Calculated properties

Ge2Sb2S5, sheet, two layers, turned 180°, S over S / r2SCAN+rVV10 / computed minimum direct energy gap 0.748 eV